Computed values

Within HSE06, a substitutional Pr impurity at the Sn site (PrSn) in chalcopyrite SnBeP$_{2}$ (remark: 4f levels left out) is found to have a (0/-1) charge transition level above the VBM of 0.16 eV and a (0/-1) charge transition level below the CBM of 1.48 eV.
A substitutional P impurity at the Zr site (PZr) in monoclinic ZrO$_{2}$ was studied in HSE06, where its (+1/-1) charge transition level above the VBM equals 3.28 eV and its (+1/-1) charge transition level below the CBM equals 1.98 eV.